Relaxed structures from a DFT study of one NO molecule in amorphous SiBCN with 8% H (modelled as Si28B24N54C8H10)

They can include metastable forms, forms that only their symmetry keeps from distorting, and reference structures, such as a clean host or a free molecule. Many lattices were held, and may come from another functional. Learned potentials proposed many of the starting structures, and made any amorphous part.

A cell of the film with one added NO (24 B, 8 C, 10 H, 55 N, 1 O and 28 Si atoms, net moment 1 μB), relaxed in r2SCAN+rVV10:
126
Lattice="10.8707 -0.2289 -0.0519 -0.2231 10.5665 0.1916 -0.0563 0.1841 11.2328" pbc="T T T"
H 7.137 0.144 0.073
H 8.914 4.263 0.07
N 10.811 0.005 0.336
Si 4.985 7.1 0.441
O 0.72 6.604 0.533
N 2.235 1.043 0.614
N 3.285 4.322 0.615
H 2.524 3.662 0.718
Si 8.481 2.129 0.793
N 9.202 3.674 0.852
B 0.85 1.214 0.964
N 6.68 7.359 0.976
N 8.708 8.89 1.055
B 9.361 10.22 1.175
Si 5.676 2.996 1.522
N 3.854 6.822 1.637
N 8.999 0.74 1.703
N 6.964 1.947 1.663
N 4.174 10.141 1.694
Si 3.267 0.837 1.963
N 0.59 2.119 2.032
Si 3.915 5.122 2.036
B 9.309 4.274 2.173
Si 7.085 5.958 2.208
Si 7.573 8.443 2.324
N 4.324 2.188 2.497
C 5.777 4.619 2.456
N 8.684 5.482 2.546
Si 7.625 0.824 2.751
N 6.75 9.8 2.888
B 0.479 3.163 3.022
B 0.634 1.096 3.12
Si 5.048 9.667 3.119
N 10.047 3.542 3.184
Si 3.209 7.17 3.177
H 0.908 7.534 3.279
C 2.055 0.497 3.411
N 2.806 5.403 3.357
N 1.778 8.026 3.492
C 7.356 7.194 3.617
N 4.538 8.18 3.788
N 10.482 0.897 4.074
B 8.511 6.096 4.095
N 5.204 0.226 4.19
Si 4.748 1.837 4.191
N 7.905 1.776 4.185
B 2.318 1.861 4.311
Si 9.505 2.37 4.291
C 1.484 3.157 4.283
B 2.487 4.395 4.433
Si 6.222 4.506 4.418
Si 1.585 9.409 4.476
Si 5.834 7.406 4.621
N 9.748 6.621 4.845
N 5.217 5.838 4.877
N 7.821 4.986 4.971
H 10.4 5.841 4.967
N -0.039 9.484 5.129
B 0.107 0.326 5.256
N 3.393 1.775 5.284
C 5.763 2.895 5.278
H 5.058 10.327 5.29
B 7.098 2.02 5.4
N 3.268 4.504 5.616
B 0.658 2.56 5.674
B 4.035 5.756 5.661
N 10.17 2.83 5.832
Si 10.172 7.907 5.913
N 2.536 9.386 5.918
N 6.087 8.068 6.245
Si 2.84 0.466 6.28
C 0.979 1.119 6.389
B 7.942 5.139 6.442
Si 4.302 3.462 6.498
N 7.754 1.449 6.571
B 7.484 7.7 6.594
N 8.651 8.561 6.698
C 3.693 6.769 6.754
N 0.677 7.568 6.95
Si 2.384 8.014 7.012
Si 9.097 2.536 7.104
B 5.032 7.509 7.066
N 7.64 6.379 7.199
N 8.126 3.959 7.307
N 5.222 4.683 7.443
H 0.505 6.68 7.428
N 3.94 0.225 7.595
B 7.207 1.141 7.867
N 3.545 2.78 7.938
Si 0.345 0.747 8.144
B 4.282 5.736 8.077
Si 6.613 3.978 8.154
Si 8.585 9.255 8.31
Si 4.56 1.524 8.544
N 9.93 1.729 8.475
N 5.186 7.149 8.54
N 7.998 0.152 8.605
C 6.277 2.16 8.627
N 2.938 8.604 8.623
N 10.193 9.605 8.694
B 2.746 10.064 8.683
Si 6.972 6.662 8.795
B 2.94 3.687 8.914
H -0.039 9.054 8.889
N 1.825 0.305 9.05
N 3.386 5.054 9.202
B 8.77 1.237 9.284
B 4.157 8.109 9.253
N 6.955 5.097 9.509
N 7.782 8.078 9.464
N 2.041 2.975 9.783
N 4.182 0.892 10.138
B 6.718 2.433 10.111
Si 2.501 1.359 10.212
N 8.078 1.981 10.371
H 1.505 3.518 10.451
B 5.992 4.777 10.532
B 3.728 5.101 10.617
N 4.44 8.536 10.608
N 5.02 5.772 10.946
N 5.913 3.398 10.986
N 0.531 7.719 11.078
Si 7.429 8.712 11.057
N 6.364 10.073 11.164
H 0.105 10.283 11.221
Si 4.665 10.162 11.254

A cell of the film with one added NO (24 B, 8 C, 10 H, 55 N, 1 O and 28 Si atoms, net moment 1 μB), relaxed in r2SCAN+rVV10:
126
Lattice="10.8707 -0.2289 -0.0519 -0.2231 10.5665 0.1916 -0.0563 0.1841 11.2328" pbc="T T T"
H 7.136 0.144 0.078
H 8.912 4.262 0.066
N 10.811 0.003 0.337
Si 4.983 7.103 0.438
N 2.234 1.043 0.612
N 3.281 4.326 0.613
H 2.519 3.668 0.716
N 0.693 6.512 0.718
Si 8.479 2.129 0.792
N 9.198 3.674 0.851
B 0.849 1.215 0.962
N 6.677 7.361 0.975
N 8.705 8.892 1.055
B 9.359 10.22 1.175
Si 5.676 2.997 1.52
N 3.847 6.824 1.632
N 8.998 0.741 1.702
N 6.962 1.947 1.661
N 4.173 10.143 1.692
Si 3.266 0.839 1.96
N 0.589 2.122 2.028
Si 3.914 5.124 2.034
B 9.308 4.275 2.169
Si 7.085 5.961 2.206
Si 7.571 8.445 2.323
N 4.324 2.191 2.495
C 5.777 4.621 2.454
N 8.685 5.486 2.542
Si 7.625 0.825 2.75
N 6.749 9.802 2.889
B 0.479 3.167 3.017
B 0.634 1.099 3.118
Si 5.047 9.668 3.117
N 10.047 3.545 3.181
Si 3.209 7.172 3.176
H 0.911 7.541 3.263
C 2.054 0.5 3.408
N 2.809 5.405 3.357
N 1.779 8.029 3.491
C 7.356 7.195 3.615
N 4.54 8.18 3.784
N 10.482 0.9 4.071
B 8.512 6.098 4.093
N 5.201 0.228 4.188
Si 4.748 1.839 4.188
N 7.905 1.778 4.184
B 2.317 1.865 4.308
Si 9.505 2.372 4.289
C 1.484 3.16 4.28
B 2.488 4.398 4.431
Si 6.222 4.508 4.417
Si 1.584 9.412 4.474
Si 5.835 7.407 4.619
N 9.748 6.623 4.843
N 5.219 5.84 4.876
N 7.822 4.988 4.968
H 10.404 5.845 4.959
N -0.039 9.487 5.126
B 0.107 0.329 5.254
N 3.393 1.779 5.282
C 5.763 2.897 5.276
H 5.054 10.329 5.289
B 7.098 2.021 5.399
N 3.268 4.506 5.615
B 0.658 2.562 5.672
B 4.035 5.758 5.659
N 10.17 2.832 5.83
Si 10.173 7.909 5.91
N 2.537 9.389 5.915
N 6.088 8.069 6.243
Si 2.84 0.469 6.277
C 0.978 1.121 6.387
B 7.943 5.14 6.439
Si 4.302 3.464 6.497
N 7.754 1.45 6.57
B 7.485 7.702 6.592
N 8.652 8.562 6.697
C 3.693 6.771 6.751
N 0.678 7.57 6.947
Si 2.386 8.017 7.009
Si 9.097 2.537 7.102
B 5.033 7.511 7.064
N 7.64 6.38 7.197
N 8.126 3.961 7.305
N 5.222 4.685 7.442
H 0.508 6.68 7.42
N 3.941 0.229 7.591
B 7.207 1.142 7.866
N 3.545 2.783 7.937
Si 0.346 0.748 8.142
B 4.282 5.738 8.075
Si 6.613 3.979 8.152
Si 8.586 9.256 8.309
Si 4.56 1.527 8.541
N 9.93 1.73 8.473
N 5.186 7.15 8.538
N 7.999 0.153 8.603
C 6.277 2.162 8.625
N 2.941 8.608 8.618
N 10.195 9.605 8.694
B 2.748 10.067 8.679
Si 6.971 6.663 8.793
B 2.939 3.689 8.912
H -0.035 9.052 8.869
N 1.826 0.307 9.048
N 3.385 5.057 9.2
B 4.156 8.112 9.25
B 8.77 1.238 9.282
N 6.954 5.098 9.507
N 7.781 8.079 9.463
N 2.041 2.977 9.781
N 4.181 0.894 10.135
B 6.717 2.434 10.109
Si 2.501 1.361 10.209
N 8.077 1.982 10.369
H 1.502 3.519 10.448
B 5.991 4.779 10.531
B 3.726 5.103 10.614
N 4.44 8.538 10.605
N 5.019 5.773 10.944
N 5.912 3.399 10.985
Si 7.427 8.713 11.057
O 0.593 7.577 11.187
N 6.362 10.075 11.163
H 0.104 10.282 11.22
Si 4.664 10.164 11.252

A cell of the film with one added NO (24 B, 8 C, 10 H, 55 N, 1 O and 28 Si atoms, net moment 1 μB), relaxed in r2SCAN+rVV10:
126
Lattice="10.8707 -0.2289 -0.0519 -0.2231 10.5665 0.1916 -0.0563 0.1841 11.2328" pbc="T T T"
H 8.898 4.247 0.041
H 7.129 0.131 0.058
N 10.804 -0.009 0.315
Si 4.975 7.092 0.414
N 2.227 1.033 0.589
N 3.272 4.316 0.591
H 2.518 3.649 0.693
Si 8.469 2.115 0.768
N 9.184 3.66 0.827
B 0.842 1.204 0.939
N 0.486 6.25 1.026
N 6.671 7.349 0.952
N 8.698 8.879 1.032
B 9.352 10.207 1.153
Si 5.669 2.985 1.497
N 6.953 1.932 1.638
N 3.842 6.813 1.61
N 8.99 0.728 1.68
N 4.167 10.133 1.669
Si 3.259 0.828 1.938
N 0.582 2.112 2.004
Si 3.907 5.113 2.011
B 9.301 4.263 2.144
Si 7.076 5.949 2.182
Si 7.565 8.433 2.3
C 5.771 4.609 2.431
N 4.316 2.18 2.471
N 8.678 5.474 2.517
Si 7.618 0.813 2.728
N 6.743 9.79 2.867
B 0.471 3.159 2.992
B 0.626 1.09 3.094
Si 5.041 9.657 3.094
N 10.037 3.532 3.157
Si 3.204 7.163 3.153
H 0.907 7.551 3.209
N 2.803 5.395 3.334
C 2.047 0.491 3.386
N 1.777 8.023 3.468
C 7.349 7.183 3.592
N 4.534 8.169 3.762
N 10.474 0.889 4.048
B 8.505 6.087 4.07
N 5.194 0.217 4.165
Si 4.74 1.829 4.165
N 7.896 1.766 4.16
B 2.309 1.856 4.285
Si 9.496 2.361 4.265
C 1.476 3.152 4.255
B 2.48 4.388 4.408
Si 6.215 4.497 4.393
Si 1.578 9.403 4.452
Si 5.829 7.395 4.597
N 9.741 6.613 4.819
N 7.815 4.977 4.945
N 5.212 5.828 4.853
H 10.404 5.84 4.924
N -0.046 9.476 5.103
B 0.1 0.318 5.23
N 3.385 1.77 5.258
C 5.755 2.886 5.253
H 5.048 10.319 5.265
B 7.09 2.01 5.375
B 0.65 2.552 5.648
N 3.26 4.496 5.592
B 4.028 5.747 5.636
N 10.162 2.821 5.806
Si 10.167 7.898 5.886
N 2.53 9.379 5.892
N 6.082 8.058 6.22
Si 2.833 0.46 6.253
C 0.971 1.111 6.363
B 7.936 5.129 6.416
N 7.746 1.438 6.546
Si 4.294 3.453 6.473
B 7.479 7.69 6.569
C 3.686 6.761 6.728
N 8.645 8.55 6.673
N 0.671 7.561 6.925
B 5.026 7.5 7.041
Si 2.379 8.007 6.986
Si 9.089 2.526 7.079
N 7.633 6.368 7.174
N 8.119 3.949 7.282
N 5.215 4.674 7.418
H 0.5 6.672 7.402
N 3.934 0.219 7.567
B 7.199 1.13 7.842
N 3.537 2.773 7.914
Si 0.338 0.737 8.118
Si 6.606 3.968 8.128
B 4.275 5.728 8.052
Si 8.578 9.244 8.285
Si 4.552 1.517 8.518
N 9.922 1.718 8.45
N 5.179 7.138 8.515
N 7.991 0.141 8.579
C 6.27 2.151 8.601
N 2.934 8.597 8.595
N 10.188 9.593 8.671
B 2.741 10.057 8.656
Si 6.964 6.652 8.77
H -0.042 9.039 8.839
B 2.931 3.679 8.89
N 1.818 0.297 9.024
N 3.378 5.046 9.176
B 4.149 8.101 9.227
B 8.761 1.226 9.259
N 7.774 8.067 9.44
N 6.947 5.086 9.484
N 2.033 2.967 9.758
N 4.174 0.883 10.112
B 6.709 2.422 10.086
Si 2.493 1.351 10.186
N 8.069 1.969 10.346
H 1.494 3.509 10.425
B 5.983 4.767 10.508
B 3.718 5.093 10.591
N 4.435 8.528 10.581
N 5.012 5.762 10.922
N 5.905 3.388 10.962
Si 7.42 8.702 11.034
O 0.317 6.705 11.128
N 6.356 10.064 11.141
Si 4.657 10.153 11.229
H 0.094 10.274 11.193

A cell of the film with one added NO (24 B, 8 C, 10 H, 55 N, 1 O and 28 Si atoms, net moment 1 μB), relaxed in r2SCAN+rVV10:
126
Lattice="10.8707 -0.2289 -0.0519 -0.2231 10.5665 0.1916 -0.0563 0.1841 11.2328" pbc="T T T"
H 7.115 0.113 0.062
H 8.879 4.234 0.064
N 10.783 -0.015 0.319
Si 4.966 7.07 0.431
N 2.211 1.011 0.601
N 3.26 4.297 0.602
H 2.502 3.634 0.705
Si 8.458 2.099 0.784
N 9.177 3.645 0.843
B 0.825 1.188 0.95
N 6.661 7.329 0.963
N 8.685 8.866 1.045
B 9.337 10.195 1.164
Si 5.654 2.967 1.51
N 3.84 6.792 1.63
N 8.977 0.713 1.696
N 6.94 1.917 1.652
N 4.152 10.112 1.682
Si 3.244 0.807 1.949
N 0.571 2.092 2.02
Si 3.893 5.092 2.024
B 9.284 4.243 2.164
Si 7.063 5.929 2.197
Si 7.553 8.415 2.313
C 5.755 4.589 2.445
N 4.301 2.159 2.484
N 8.66 5.451 2.538
Si 7.602 0.795 2.741
N 6.728 9.771 2.878
B 0.457 3.135 3.011
B 0.613 1.068 3.107
Si 5.027 9.637 3.107
N 10.025 3.513 3.174
Si 3.189 7.141 3.166
N 2.784 5.373 3.345
H 0.886 7.51 3.261
C 2.034 0.467 3.398
N 1.758 7.994 3.484
C 7.335 7.165 3.605
N 4.517 8.153 3.779
N 10.461 0.867 4.061
B 8.489 6.066 4.084
N 5.183 0.199 4.177
N 7.884 1.746 4.175
Si 4.727 1.809 4.177
B 2.296 1.832 4.298
Si 9.484 2.339 4.28
C 1.463 3.128 4.272
B 2.466 4.366 4.421
Si 6.2 4.477 4.406
Si 1.563 9.379 4.463
Si 5.813 7.377 4.609
N 9.727 6.591 4.833
N 5.196 5.81 4.863
N 7.799 4.957 4.961
H 10.38 5.812 4.955
N -0.06 9.454 5.116
B 0.087 0.296 5.243
N 3.372 1.746 5.27
C 5.742 2.865 5.265
H 5.04 10.3 5.278
B 7.077 1.99 5.39
N 3.247 4.475 5.604
B 4.014 5.727 5.648
B 0.638 2.53 5.663
N 10.15 2.799 5.822
Si 10.152 7.878 5.9
N 2.516 9.357 5.905
N 6.068 8.036 6.234
Si 2.819 0.438 6.265
C 0.959 1.089 6.377
B 7.921 5.109 6.431
Si 4.283 3.432 6.485
N 7.733 1.419 6.561
B 7.465 7.669 6.582
C 3.673 6.74 6.743
N 8.631 8.531 6.686
N 0.658 7.54 6.937
Si 2.363 7.984 6.994
Si 9.077 2.505 7.094
B 5.014 7.478 7.055
N 7.622 6.349 7.189
N 8.107 3.929 7.296
N 5.204 4.654 7.428
H 0.482 6.663 7.433
N 3.923 0.194 7.579
B 7.187 1.111 7.857
N 3.527 2.748 7.923
Si 0.325 0.715 8.131
Si 6.593 3.948 8.142
B 4.262 5.703 8.064
Si 8.565 9.225 8.298
Si 4.542 1.494 8.531
N 9.91 1.697 8.465
N 5.169 7.121 8.529
N 7.979 0.122 8.595
C 6.258 2.131 8.616
N 2.923 8.578 8.611
N 10.174 9.572 8.68
B 2.73 10.041 8.669
Si 6.955 6.632 8.785
H -0.061 9.011 8.848
B 2.924 3.655 8.9
N 1.807 0.273 9.036
N 3.372 5.019 9.187
B 4.146 8.079 9.243
B 8.75 1.207 9.274
N 6.933 5.066 9.497
N 7.762 8.049 9.453
N 2.024 2.944 9.768
N 4.161 0.859 10.124
B 6.697 2.403 10.1
Si 2.48 1.328 10.199
N 8.057 1.951 10.361
H 1.488 3.489 10.435
N 1.213 7.488 10.356
B 5.969 4.747 10.52
B 3.703 5.075 10.603
N 4.418 8.506 10.597
N 4.998 5.743 10.933
N 5.891 3.368 10.975
Si 7.411 8.682 11.047
N 6.342 10.043 11.152
Si 4.644 10.132 11.243
H 0.077 10.255 11.215
O 1.172 8.183 11.298

A cell of the film with one added NO (24 B, 8 C, 10 H, 55 N, 1 O and 28 Si atoms, net moment 1 μB), relaxed in r2SCAN+rVV10:
126
Lattice="10.8707 -0.2289 -0.0519 -0.2231 10.5665 0.1916 -0.0563 0.1841 11.2328" pbc="T T T"
H 7.121 0.157 0.122
H 8.864 4.289 0.127
N 10.805 0.025 0.379
Si 4.98 7.116 0.483
N 3.415 4.248 0.644
N 2.226 1.085 0.653
H 2.716 3.522 0.721
Si 8.46 2.137 0.839
N 9.125 3.697 0.916
B 0.835 1.255 1.007
N 6.662 7.384 1.032
N 8.697 8.905 1.101
B 9.355 10.235 1.217
Si 5.665 2.999 1.55
O 0.607 5.549 1.591
N 8.979 0.747 1.744
N 6.934 1.933 1.694
N 3.838 6.785 1.679
N 4.154 10.158 1.734
Si 3.244 0.855 2.006
N 0.536 2.129 2.079
N 1.206 4.657 2.111
Si 3.971 5.089 2.073
B 9.253 4.285 2.242
Si 7.072 5.984 2.26
Si 7.565 8.464 2.37
N 4.307 2.207 2.541
C 5.791 4.618 2.509
N 8.657 5.509 2.609
Si 7.612 0.835 2.795
N 6.735 9.814 2.934
B 0.531 3.365 2.971
B 0.596 1.132 3.148
N 9.987 3.542 3.232
Si 3.221 7.191 3.211
Si 5.037 9.693 3.154
H 0.901 7.545 3.297
C 2.025 0.512 3.441
N 2.8 5.347 3.394
N 1.778 8.015 3.535
C 7.345 7.22 3.667
N 4.533 8.198 3.813
N 10.464 0.898 4.124
B 8.492 6.115 4.14
N 5.184 0.24 4.232
N 7.887 1.783 4.226
Si 4.729 1.851 4.234
B 2.289 1.872 4.343
Si 9.504 2.363 4.317
C 1.465 3.175 4.323
B 2.483 4.362 4.511
Si 6.209 4.515 4.462
Si 1.573 9.42 4.507
Si 5.825 7.425 4.657
N 5.171 5.857 4.877
N 9.735 6.624 4.896
N 7.788 5.017 5.023
H 10.368 5.83 5.03
N -0.045 9.482 5.162
B 0.094 0.327 5.291
N 3.369 1.786 5.316
C 5.749 2.905 5.322
H 5.034 10.339 5.332
B 7.091 2.027 5.439
B 0.64 2.55 5.697
N 3.262 4.516 5.678
B 4.019 5.773 5.708
N 10.161 2.836 5.867
N 2.532 9.394 5.947
Si 10.167 7.914 5.955
Si 2.826 0.477 6.312
N 6.081 8.068 6.281
C 0.967 1.117 6.429
B 7.933 5.156 6.488
N 7.748 1.46 6.612
Si 4.31 3.478 6.55
B 7.483 7.712 6.635
N 8.646 8.576 6.741
C 3.688 6.783 6.802
N 0.674 7.578 6.994
Si 9.096 2.545 7.137
B 5.028 7.522 7.11
Si 2.379 8.031 7.051
N 7.642 6.397 7.248
N 8.127 3.971 7.343
N 5.233 4.707 7.474
H 0.505 6.689 7.471
N 3.931 0.244 7.628
B 7.206 1.152 7.907
N 3.55 2.798 7.983
B 4.292 5.755 8.121
Si 0.339 0.758 8.18
Si 6.62 3.99 8.193
Si 8.582 9.268 8.354
N 9.927 1.739 8.513
N 7.996 0.163 8.647
Si 4.559 1.535 8.583
N 5.184 7.166 8.584
C 6.276 2.173 8.666
N 2.935 8.625 8.66
N 10.192 9.613 8.739
B 2.742 10.086 8.722
Si 6.974 6.679 8.841
H -0.037 9.059 8.9
B 2.949 3.704 8.958
N 1.82 0.325 9.091
N 3.414 5.066 9.249
B 8.772 1.247 9.325
B 4.146 8.125 9.298
N 6.97 5.11 9.542
N 7.777 8.094 9.513
N 2.046 3.003 9.826
B 6.728 2.445 10.147
N 4.174 0.906 10.176
Si 2.493 1.38 10.251
N 8.082 1.989 10.411
H 1.525 3.55 10.505
B 6.024 4.792 10.576
B 3.789 5.093 10.65
N 4.419 8.548 10.658
N 5.936 3.415 11.022
N 5.057 5.797 10.986
Si 7.422 8.73 11.105
N 6.35 10.087 11.205
Si 4.653 10.178 11.297
H 0.098 10.309 11.259

A cell of the film with one added NO (24 B, 8 C, 10 H, 55 N, 1 O and 28 Si atoms, net moment 1 μB), relaxed in r2SCAN+rVV10:
126
Lattice="10.8707 -0.2289 -0.0519 -0.2231 10.5665 0.1916 -0.0563 0.1841 11.2328" pbc="T T T"
H 7.138 0.142 0.132
H 8.879 4.269 0.096
N 10.81 -0.003 0.327
Si 5 7.107 0.425
N 2.241 1.037 0.605
N 3.322 4.305 0.608
H 2.567 3.64 0.721
Si 8.479 2.13 0.799
B 0.855 1.199 0.949
N 9.187 3.68 0.872
N 6.691 7.356 0.97
N 8.714 8.889 1.066
B 9.362 10.218 1.178
Si 5.678 2.988 1.519
N 3.874 6.821 1.616
N 9.001 0.739 1.705
N 6.96 1.932 1.659
N 4.183 10.136 1.687
Si 3.274 0.825 1.953
N 0.58 2.1 2.015
Si 3.966 5.117 2.016
B 9.307 4.288 2.183
Si 7.096 5.95 2.206
Si 7.571 8.435 2.323
C 5.804 4.608 2.45
N 4.327 2.178 2.494
N 8.693 5.493 2.57
Si 7.623 0.815 2.752
N 6.754 9.792 2.884
B 0.516 3.138 3.003
B 0.639 1.079 3.107
H 0.937 7.634 3.075
Si 5.051 9.659 3.115
N 10.079 3.538 3.177
Si 3.227 7.151 3.155
N 2.904 5.375 3.343
C 2.054 0.466 3.389
N 1.8 8.035 3.441
C 7.317 7.191 3.607
N 0.341 5.631 3.798
N 4.527 8.18 3.787
N 10.487 0.887 4.063
N 5.235 0.225 4.183
Si 4.754 1.829 4.19
N 7.917 1.777 4.181
B 8.441 6.139 4.157
B 2.333 1.816 4.281
Si 9.521 2.348 4.293
C 1.524 3.106 4.256
B 2.48 4.403 4.447
Si 6.205 4.505 4.417
Si 1.587 9.387 4.463
Si 5.815 7.405 4.624
O 0.875 5.479 4.849
N 5.212 5.837 4.887
N 7.791 4.994 4.988
N 9.552 6.69 5.036
N -0.042 9.483 5.115
B 0.118 0.326 5.248
N 3.398 1.733 5.264
C 5.768 2.887 5.278
H 5.1 10.328 5.283
B 7.11 2.029 5.399
H 10.019 5.878 5.436
N 3.287 4.48 5.629
B 0.683 2.549 5.657
B 4.026 5.745 5.668
N 10.191 2.836 5.818
N 2.531 9.366 5.909
Si 10.125 7.991 5.977
N 6.076 8.075 6.241
Si 2.849 0.448 6.27
C 0.983 1.109 6.383
Si 4.33 3.47 6.506
B 7.92 5.163 6.458
N 7.772 1.471 6.573
B 7.477 7.733 6.609
N 8.615 8.636 6.747
C 3.678 6.765 6.758
N 0.634 7.628 7.004
Si 2.365 8.012 7.023
Si 9.115 2.559 7.1
B 5.021 7.513 7.062
N 7.637 6.41 7.216
N 8.143 3.982 7.315
N 5.241 4.691 7.449
H 0.446 6.754 7.502
N 3.949 0.22 7.59
B 7.222 1.166 7.87
N 3.561 2.779 7.934
Si 0.351 0.759 8.145
B 4.287 5.739 8.077
Si 6.629 3.991 8.165
Si 8.572 9.291 8.353
Si 4.572 1.523 8.537
N 9.945 1.753 8.473
N 5.182 7.153 8.536
N 8.006 0.189 8.623
C 6.287 2.175 8.628
N 2.936 8.607 8.625
N 10.188 9.629 8.73
B 2.752 10.066 8.68
Si 6.969 6.679 8.806
B 2.953 3.686 8.907
H -0.044 9.072 8.883
N 1.834 0.312 9.043
N 3.397 5.053 9.197
B 4.159 8.115 9.247
B 8.785 1.268 9.29
N 6.972 5.109 9.517
N 7.774 8.097 9.479
N 2.054 2.977 9.778
N 4.194 0.894 10.133
B 6.728 2.442 10.112
Si 2.514 1.362 10.204
N 8.093 2.007 10.373
H 1.528 3.523 10.451
B 6.006 4.781 10.535
B 3.744 5.096 10.609
N 4.462 8.546 10.594
N 5.033 5.774 10.938
N 5.925 3.402 10.988
Si 7.434 8.718 11.071
N 6.377 10.085 11.177
Si 4.678 10.166 11.25
H 0.088 10.281 11.196

A cell of the film with one added NO (24 B, 8 C, 10 H, 55 N, 1 O and 28 Si atoms, net moment 1 μB), relaxed in r2SCAN+rVV10:
126
Lattice="10.8707 -0.2289 -0.0519 -0.2231 10.5665 0.1916 -0.0563 0.1841 11.2328" pbc="T T T"
H 7.142 0.162 0.059
N 10.793 0.013 0.269
Si 4.99 7.132 0.399
N 2.227 1.007 0.58
N 3.287 4.349 0.584
Si 8.478 2.158 0.747
H 2.525 3.694 0.695
N 9.189 3.708 0.807
B 0.841 1.206 0.909
N 6.68 7.38 0.94
N 8.701 8.907 1.025
B 9.35 10.236 1.126
Si 5.671 3.017 1.482
N 8.99 0.76 1.647
N 6.962 1.973 1.617
N 3.852 6.864 1.589
N 4.176 10.155 1.658
Si 3.263 0.847 1.929
N 0.58 2.124 1.961
Si 3.931 5.165 1.982
B 9.299 4.295 2.134
Si 7.085 5.98 2.172
Si 7.564 8.465 2.29
N 4.324 2.203 2.447
C 5.775 4.645 2.417
N 8.681 5.506 2.516
Si 7.622 0.844 2.699
B 0.471 3.17 2.949
N 6.743 9.823 2.855
B 0.636 1.119 3.07
N 10.033 3.541 3.127
Si 3.206 7.208 3.13
Si 5.044 9.687 3.086
H 0.899 7.577 3.236
N 2.823 5.439 3.3
C 2.059 0.531 3.382
N 1.773 8.057 3.46
C 7.341 7.214 3.583
N 4.532 8.2 3.754
N 10.48 0.905 4.006
N 7.894 1.778 4.137
Si 4.734 1.855 4.141
B 8.502 6.124 4.061
N 5.172 0.24 4.159
Si 9.505 2.355 4.228
C 1.488 3.208 4.182
B 2.296 1.906 4.282
B 2.488 4.419 4.325
Si 6.212 4.53 4.378
Si 1.578 9.444 4.446
Si 5.818 7.417 4.586
N 5.188 5.849 4.846
N 9.738 6.659 4.812
N 7.805 5.018 4.934
H 10.406 5.89 4.92
N -0.037 9.528 5.112
B 0.116 0.386 5.215
C 5.753 2.916 5.221
N 3.387 1.824 5.254
B 7.084 2.027 5.345
H 4.997 10.341 5.261
N 3.236 4.519 5.564
B 4.006 5.78 5.639
B 0.726 2.779 5.747
N 10.112 2.815 5.763
Si 10.161 7.951 5.878
N 2.534 9.419 5.885
Si 2.825 0.506 6.247
N 6.071 8.076 6.208
C 0.979 1.185 6.347
Si 4.298 3.454 6.443
B 7.928 5.16 6.403
N 7.721 1.458 6.525
N 1.148 4.197 6.58
B 7.472 7.719 6.556
C 3.668 6.788 6.727
N 8.632 8.589 6.657
N 0.659 7.619 6.93
Si 9.063 2.546 7.047
B 5.017 7.521 7.03
Si 2.369 8.05 6.98
N 7.634 6.4 7.163
N 8.105 3.976 7.262
N 5.205 4.696 7.388
H 0.482 6.745 7.43
N 3.939 0.251 7.551
O 0.961 4.526 7.704
B 7.187 1.159 7.828
N 3.535 2.798 7.897
B 4.278 5.747 8.046
Si 0.342 0.781 8.091
Si 6.597 3.997 8.11
Si 8.573 9.285 8.267
N 9.915 1.755 8.423
Si 4.554 1.542 8.506
N 5.177 7.158 8.5
N 7.987 0.179 8.566
C 6.265 2.184 8.59
N 2.94 8.631 8.586
N 10.186 9.636 8.637
B 2.746 10.09 8.641
Si 6.967 6.684 8.756
H -0.043 9.079 8.778
B 2.964 3.694 8.902
N 1.82 0.324 9.007
B 8.761 1.267 9.239
N 3.408 5.061 9.176
B 4.155 8.132 9.212
N 7.774 8.102 9.425
N 6.939 5.116 9.463
N 2.086 2.978 9.787
N 4.184 0.902 10.098
B 6.711 2.457 10.072
Si 2.504 1.352 10.185
N 8.072 2.012 10.325
H 1.524 3.515 10.436
B 5.989 4.798 10.496
B 3.735 5.123 10.589
N 4.455 8.562 10.56
N 5.906 3.421 10.948
N 5.024 5.795 10.923
Si 7.429 8.732 11.023
N 6.37 10.098 11.133
Si 4.672 10.182 11.219
H 0.076 10.289 11.151
H 8.845 4.482 11.257
